Computed values

crystal & system & theory & smallest distance between an hydrogen atom and any molybdenum atom [Å] & Bader partial charge on the H solute [e] & extra boundary-normal displacement of the grains compared with the clean boundary (positive = expansion) [Å] \\
\hline
H at the Σ9 (114)[1-10] symmetric tilt grain boundary in bcc Mo & interstitial, 2.37 solute atoms per nm² & r²SCAN & 2.05 & -0.44 & 0.05 \\